When TiNb3S6 (P6322) is calculated with r2SCAN, the calculated bandgap energy is 0.00 eV.